First-principles data

[DFT (r2SCAN)] α-Al2O3, P_Al defect, spin state with total moment 0 μB for defect charge +2 and 1 μB for defect charge +1 (remark: one charge is never the lowest (negative U); from an extrapolated curve; such values missed their lab check): Franck–Condon relaxation energy in charge state +1 after a vertical transition from charge state +2 = 2.80 eV, Huang–Rhys factor S for relaxation in charge state +1 from the geometry of charge state +2 = 56